Calculated properties

With rev-vdW-DF2//r²SCAN+rVV10, we obtain for the ligand transfer F* + AlCl2(CH3) → Cl* + AlFCl(CH3), which hands Cl to a top Al atom (originally bonded to 4 F and 2 O) on amorphous AlOF (1.39 nm² cell) (remark: r2SCAN+rVV10 missed its lab check on barriers; a lower path may exist; a more strongly bound state lies off this path; one site of one small amorphous model; the barrier may be largely the molecule's release from another site; the starting site has a lower form) an overall activation barrier including product desorption (maximum energy increase from any state to a subsequent one) of 1.45 eV. With a mean-field microkinetic model on RPBE//rev-vdW-DF2 (worse than guessing on published processes), we obtain for thermal (non-plasma) ALD of MoSi₂ on the Mo/Si-terminated tetragonal MoSi₂(110) surface, MoOCl₄ first, then Si₂H₆ (doses: 10 Pa for 2 s then 100 Pa for 10 s, with 5 s purges) (remark: this model missed its lab check; some by-products' volatility is assumed; no growth of MoSi2, with solid SiO2 favoured; that may be false, as this functional puts deposition too far uphill; the amount may depend on the film's assumed reach) a net GPC (Mo, 100 °C) of 0.00 atoms/nm² and a net GPC (Si, 100 °C) of 0.00 atoms/nm². Calculations on polar orthorhombic HfO₂ (space group 29) with cation-site Sc at 12.5% and compensating O vacancies on 3.12% of the O sublattice (clamped to the polar phase's (111) plane at 0% biaxial strain, in its own lowest orientation, one quasi-random Hf28Sc4O62 cell) with HSE06 on r²SCAN+rVV10 geometries (remark: not checked against measurements) yield a relative energy with respect to the ferroelectric Pca2_1 film of 0.0 meV per formula unit. Calculations on a surface Hf atom (bonded to 6 O, and to Cl of the adsorbate; 1.6 Å below the adsorbate-free surface's top heavy atom; one of 2 alike) beside intact adsorbed AlMeCl2 on hydroxylated monoclinic HfO₂(1̄11) surface (2.3 terminal OH/nm², 2.3 bridging OH/nm²) (coverage 0.76 per nm²) with PBEsol ΔSCF on r²SCAN+rVV10 geometries (remark: its lab check passed, but had no case like this; a bond of the surface opens; less sure for a transition metal in a compound) yield a Hf 4f7/2 binding energy shift relative to the substrate peak of 0.15 eV. With rev-vdW-DF2, we obtain for an untwisted (0°) bilayer of MgCl₂ atop HfS₂ under in-plane interlayer translation from AbC AbC to AbC BcA (sites lettered from the bottom, anions in capitals, strained to a common lattice) (remark: not checked against measurements) a lattice constant a of 3.622 angstrom, a change in the electrostatic potential offset (upper vacuum plateau minus lower) of -38.2 mV, a half the magnitude of the change in 2D out-of-plane polarization on switching of 0.169 pC/m and a τ_max for interlayer sliding out of AbC AbC stacking of 290 MPa. Calculations on an O atom (bonded to 1 Ga and 3 Zn; 3.72 Å from the defect) at an O vacancy holding one H (charge -1; as H on metal; the missing O was bonded to 3 In; nearest metals In at 1.9 Å, In at 2.2 Å, In at 2.2 Å, Zn at 3.5 Å and Zn at 3.5 Å) in amorphous In-Ga-Zn-O (In:Ga:Zn = 3:1:2) with DFT (r2SCAN) (remark: such values missed their lab check; a learned potential made the glass; it may ionize in a larger cell; metals trap two of the electrons, and in HSE06 such forms are almost never as stable as charge +1; includes a lasting rearrangement of the glass) yield a ¹⁷O quadrupole coupling C_Q (eQV_zz/h) of 3.89 MHz and an electric field gradient asymmetry parameter of 0.69. Calculations on the reaction Mo(PhEt)2* → Mo(cyclo[C(CHCH3)CHCHCHCHCH])(PhEt)* + H* on Mo(321) (PhEt: ethylbenzene) with optB88-vdW//rev-vdW-DF2 (remark: the same calculation in rev-vdW-DF2 missed its lab check; an adsorbate's ring lies on the surface, and has nearly left its metal) yield an activation energy from the adsorbed reactant of 0.51 eV. With r²SCAN+rVV10, we obtain for a bilayer of BiTeCl (Cl-Bi-Te from the bottom) on BiTeCl (Te-Bi-Cl from the bottom) with its upper layer shifted 1/6 of the cell's long diagonal from AbC CaB stacking (sites lettered from the bottom, anions in capitals, AbC AbC is at 1/3) (remark: not checked against measurements) a total energy referenced to the AbC AbC stacking order of 58.00 meV per unit cell and a distance from the top atomic plane of the lower layer to the bottom atomic plane of the upper layer of 3.286 angstrom.